cesium silicofluoride (Fm-3m, cubic), (110) slab, 6.3 Å thick film by PBE → electron affinity (EA) 0.5 eV